According to hybrid DFT (HSE06), Sn(SO4)2 (space group P21/c) (element: H) has an average binding energy of interstitial H of 0.66 eV, a volumetric strain ΔV/V_0 due to filling with H of 36.3 % and a calculated bandgap of the H-filled structure of 5.17 eV.